Computed values

Task: estimate the HSE06 at r2SCAN's lattice result for the P_C-V_C complex in 4H-carborundum (4H polytype, charge -1, C1 symmetry, atom: the defect's P, with 4 Si as neighbours) (remark: the structure may be metastable in r2SCAN).
Answer: highest single-atom vibrational wavenumber with all other atoms frozen 470 1/cm

Q: What does RPBE at r2SCAN's lattice give for Al on Si's site next to interstitial Fe in diamond cubic Si in Fd-3m (charge +1, Cs symmetry, atom: the defect's Al, with 4 Si and 1 Fe as neighbours)?
A: The highest local vibrational mode (LVM) frequency with only this atom allowed to move (64-site supercell, single-k-point sampling) is 407 1/cm.

Task: estimate the r²SCAN result for the P_N-Nᵢ complex in alpha-gallium mononitride (charge +1, C1 symmetry, atom: the defect's N, with 4 Ga as neighbours).
Answer: highest single-atom vibrational wavenumber with all other atoms frozen 704 1/cm, Einstein-oscillator wavenumber ν̃_E for one atom vibrating along its second-stiffest axis in an otherwise rigid lattice 609 1/cm and single-atom vibrational frequency in the softest direction with all other atoms frozen 562 1/cm

Task: estimate the PBEsol at r2SCAN's lattice result for the B_C-N_C complex in cubic diamond (carbon) (charge -1, Cs symmetry, atom: the defect's B, with 1 N and 3 C as neighbours).
Answer: highest single-atom vibrational wavenumber with all other atoms frozen 1011 1/cm